* non-crystalline Ga-Zn oxide of metal composition Ga:Zn = 1:5, O atom (bonded to 1 Ga and 3 Zn at 1.84 to 2.04 Å), defect-free quenched configuration #5: r2SCAN with semicore states (remark: such values missed their lab check; a learned potential made the glass) NQCC C_Q for ¹⁷O 3.07 MHz
* a-In-Ga-Zn-O (In:Ga:Zn = 5:1:6) containing an Cl_i defect, average over sites, Fermi energy at the conduction band bottom, with respect to ½Cl2: DFT (r2SCAN) (remark: a learned potential made the glass; not checked against measurements) formation energy in charge state -1 -0.68 eV
* a bilayer of WSiGeN4 (N-Ge-N-W-N-Si-N from the bottom) on MoSi2N4 midway between AbBcBbA BcCaCcB and AbBcBbA CaAbAaC stacking, sites lettered from the bottom, anions in capitals, strained to a common lattice: optB86b-vdW (remark: not checked against measurements) ΔE relative to AbBcBbA BcCaCcB stacking 14.63 meV per unit cell, vertical separation between the closest atomic planes of neighboring layers 3.018 Å, potential step ΔV (upper minus lower vacuum) 552.3 mV
* α-cristobalite SiO2(101) surface with 4.9 single silanol groups per nm², O atom (in Cl2H2O2V; bonded to H and V; accepting an H bond from O; one of 2 alike) of the adsorbed product of the step O-VOCl2* + H2O → O-VCl2(OH)2* (earlier: VOCl3 binds at O-H and loses Cl as HCl), coverage = 0.61/nm2: PBEsol ΔSCF on r2SCAN+rVV10 geometries (remark: its lab check passed, but had no case like this; the product may have lower forms) O 1s core ionization energy (relative to the vacuum level of the surface with no adsorbate, calibrated using one experimental peak) 537.46 eV, ΔE_B(O 1s) relative to the substrate line -0.49 eV
* amorphous In-Ga-Zn-O (In:Ga:Zn = 3:2:1), O atom (neighbours In at 2.02 Å (which has 5 O), In at 2.06 Å (5 O), In at 2.10 Å (6 O)), quenched sample no. 7, free of defects, convolved with a 1 eV broadening function, energies calibrated on the observed peak of ZnO: LAK with a full core hole on r2SCAN geometries (remark: such values missed their lab check; a learned potential made the glass) O K-edge absorption onset at a cross section of 0.25 Mb 531.41 eV, spectral centroid E_c of the oxygen K-edge absorption in the range 528 to 548 eV 538.36 eV, O K-edge XANES peak energy (peak 1 of 3) 533.1 eV, absorption peak position E_peak at the O K edge (peak 2 of 3) 536.0 eV, O K-edge XAS peak energy E_peak (3rd of 3) 544.3 eV
* θ_O = 0.5 ML on Mo(110), threefold hollow sites, (2×1), band of the up-and-down vibration of H bonded to three Mo (mixed with the in-plane vibration of H bonded to three Mo; one mode per cell) at the reacting site after the step N2H4 → NHNH2* + H* (N2H4 dissociates at a bond to H), lateral cell size 1.1 nm²: DFT (PBEsol) (remark: not checked against measurements; the product may have lower forms) infrared intensity I_⊥ (per cell, field perpendicular to the surface plane) 0.9 km/mol
* (100) face of β-ZrF4, ligand transfer F* + SiCl4 → Cl* + SiFCl3, which hands Cl to a top Zr atom (originally bonded to 6 F; already with 2 Cl in place of as many F), lateral cell area of 1.54 nm²: RPBE//r2SCAN+rVV10 (remark: not checked against measurements; other bonds change too) energy of reaction between the separated reactants and the separated products -0.19 eV
* reaction Ir(CH2CHCHCH2)(Cp)* → Ir(CH2CHCHCH2)* + (Cp)* on Ir(211) precovered with 7.7 CO per nm², simulation cell of 1.82 nm² in the surface plane: harmonic transition-state theory on RPBE//rev-vdW-DF2 (remark: the barrier may be too high, as the path starts above the reactants' lowest state; DFT didn't follow the whole path; may be too fast, as any rise to the separated fragments isn't counted; the reactant is unbound in this method, so this means little) log10 of the forward rate coefficient in s⁻¹ at 200 °C -18.2, log10 of the forward rate coefficient in s⁻¹ at 300 °C -12.8, log10 of the forward rate coefficient in s⁻¹ at 400 °C -9.1
* AlN, Li–Zn defect pair (Li_Al–Zn_Al), lowest formation energy configuration for each q: hybrid DFT (HSE06) (remark: the pair may not be bound; not checked against measurements) defect relaxation volume in charge state -2 at E_F = E_VBM 8.2 Å3, Ω_rel for q = -2 with E_F at the conduction-band minimum -5.8 Å3, ∂E^f/∂ε_biax, (001) plane, tensile ε > 0, q = -2, E_F = VBM -417 meV/%, strain sensitivity of the defect formation energy under [100] uniaxial tensile stress, signed minimum over orientations (q = -2, Fermi level at VBM) -150 meV/%, max ∂E_form/∂ε for [100] uniaxial stress, tension positive, maximum taken over orientations, charge state q = -2, ε_F = VBM -147 meV/%
* non-crystalline Ga-Zn oxide of metal composition Ga:Zn = 5:1, O atom (neighbours Ga at 1.85 Å (which has 4 O), Ga at 1.85 Å (4 O), Zn at 1.99 Å (5 O)), defect-free quenched configuration #6: LAK ΔSCF on r2SCAN geometries (remark: not checked against measurements; a learned potential made the glass) O 1s core-level binding energy shift relative to the O average in the defect-free film -0.01 eV
* MgO, Ga–Sc defect pair (Ga_Mg–Sc_Mg), charge -1, spin 1/2, about C2v symmetry, nucleus: O with 4 Mg at 1.89 to 2.14 Å and 1 Sc at 2.15 Å, 2.15 Å from the atom with the most spin, mean of 2 alike: DD-PBE0 on HSE06 geometries ¹⁷O isotropic hyperfine coupling constant -3.53 MHz, electron–nuclear dipolar coupling constant T for ¹⁷O (A∥ = A_iso + 2T) -3.05 MHz, nuclear quadrupole coupling constant of ¹⁷O 2.08 MHz, net spin within the atom's Voronoi cell 0.031 electrons
* the gas-phase insertion NbCl5 + SiHCl → Nb(SiHCl2)Cl4: ωB97X-D3(BJ) (remark: an atom bridges the metal and another atom in the product) Nb Hirshfeld charge (product) 0.60 e, Si Hirshfeld charge (product) 0.19 e
* wurtzite GaN alloyed with Be and Hf at 4.17% and 4.17% of the cation sites, respectively, 0 GPa, Ga44Be2Hf2N48 quasirandom supercell, single configuration, one polar domain: DFT (LDA) (remark: not checked against measurements) elastic tensor component C11 352 GPa, elastic tensor component C12 138 GPa, elastic tensor component C13 107 GPa, elastic tensor component C33 384 GPa, elastic tensor component C44 92 GPa
* polar Pca2_1 Hf0.5Zr0.5O2(001) slab between the N faces of two TiN(111) electrodes shorted together, 8 cation planes thick, ordered alloy, rock-salt TiN strained to fit the film, abrupt single-domain model, polarization counted from cubic fluorite, with 1 O added for each outermost cation at its top interface, polarized toward the top interface: TASK on r2SCAN+rVV10 geometries (remark: not checked against measurements; an electrode reconstructed; an electrode reconstructed in the reference capacitor) electron barrier shift ΔΦ_e at the upper interface (nonstoichiometric minus stoichiometric) -2.12 eV
* gas-phase dissociative electron attachment e⁻ + SnMe3Et → SnMe2Et⁻ + CH3: CCSD(T)//ωB97X-D3(BJ) (remark: not checked against measurements) minimum energy thermochemically required for the reaction at 0 K 1.35 eV
* W(110) (clean surface), surface W atom (bonded to H and 10 W, and to Al of the adsorbate; level with the adsorbate-free surface's top heavy atom) beside the adsorbed product of the step AlHMe2 → AlMe2* + H*, coverage = 0.88/nm2: PBEsol ΔSCF on r2SCAN+rVV10 geometries (remark: its lab check passed, but had no case like this; the product may have lower forms) W 4f7/2 BE (vs. E_F, one-point calibration to experiment) 31.25 eV, ΔE_B(W 4f7/2) relative to the substrate line -0.15 eV
* C (Fd-3m), Be on C's site next to a vacancy of C, charge -2, spin 1, about C3v symmetry: r2SCAN on HSE06 geometries total spin-up minus spin-down population of the Be atoms -0.02 electrons, total spin-up minus spin-down population of the C atoms 2.02 electrons
* gas-phase ligand-exchange reaction SnH3Cl + SiH4 → SnH4 + SiH3Cl: transition-state theory with Eckart tunneling on ωB97M-V//ωB97X-D3(BJ) (remark: not checked against measurements) log10 per-collision reaction probability (HPL, 100 °C) -25.0, log10 per-collision reaction probability (HPL, 200 °C) -20.4, log10 per-collision reaction probability (HPL, 300 °C) -17.3, log10 per-collision reaction probability (HPL, 400 °C) -15.1
* Mn at the coincidence interface of Rh(111) with TiN(001), one solute atom per 1.00 nm², matched at 16:11 surface cells, rotated by 4.3°, TiN strained by 2.4% and -0.8%: DFT (PBEsol) (remark: not checked against measurements; an idealized interface, with no sites tried inside the TiN) ΔE_seg for the most stable segregation site, bulk Rh substitutional reference (negative = attractive) -0.04 eV
* wurtzite GaN alloyed with Ca and Hf at 8.33% and 8.33% of the cation sites, respectively, film orientation (0001), biaxial strain +2%, one Ga40Ca4Hf4N48 SQS, switching path: uniform, via layered hexagonal: DFT (r2SCAN) (remark: the same calculation in r2SCAN+rVV10 missed its lab check; real films switch at far lower fields) theoretical intrinsic coercivity from the steepest slope of the polarization-reversal path, forward 28.7 MV/cm, E_c (intrinsic, max. path slope, backward) 27.8 MV/cm
* amorphous In-Ga-Zn oxide (In:Ga:Zn = 2:1:3), O atom (bonded to 1 In and 3 Zn; 2.94 Å from the defect) at two interstitial H from a split H2 (charge 0; as one H on metal and a hydroxyl; the metals nearest to either H are Zn at 1.7 Å, Zn at 1.8 Å, Zn at 2.2 Å, In at 2.6 Å and In at 2.8 Å): LAK on r2SCAN geometries (remark: such values missed their lab check; a learned potential made the glass) NQCC C_Q for ¹⁷O -1.36 MHz
* the aqueous equilibrium [Rh(NH3)(H2O)5]³⁺ + NH3 ⇌ [Rh(NH3)2(H2O)4]³⁺ + H2O: r2SCAN-D4/SMD//B3LYP-D4 with 12 explicit outer waters (remark: the same calculation in ωB97M-V/SMD missed its lab check; the method's mean absolute error on like measurements is 2.9 log units) log10 of the association constant at 25 °C 9.0
* the reaction (CH3)3CNH2* → CH3C(CH2)(CH3)NH2* + H* on Rh(111) precovered with 1.3 hfac per nm², 1.57 nm² cell, hfac: hexafluoroacetylacetonate: harmonic transition-state theory on RPBE//rev-vdW-DF2 (remark: any barrier to entering the layer is left out; may be too fast, as any rise to the separated fragments isn't counted) log10 of the unblocked reaction probability per gas-surface encounter at 300 °C (no blocking by the layer) -8.1
* slab model of the orthorhombic Pca21 HfO2 (111) surface (free-standing, 5 cation layers), polar c axis, 1 O²⁻ moved from the negative face to the positive face per 1×2 surface supercell of 90 Å²: r2SCAN on r2SCAN+rVV10 geometries (remark: not checked against measurements) surface charge-pair formation energy E_f with respect to the clean film (per pair, negative when favoured) -0.841 eV, vacuum level of the positively polarized surface relative to the negatively polarized surface 0.41 eV